Computed values

the manganese rhodium selenide Mn₃Rh₂Se₈ (C2/m, #12) was studied in r²SCAN, where its CBM effective mass equals 0.69 m_e.
Within HSE06, the cesium strontium cerium selenide Cs₂SrCeSe₄ (P2/m, #10) is found to have a calculated bandgap of 1.64 eV.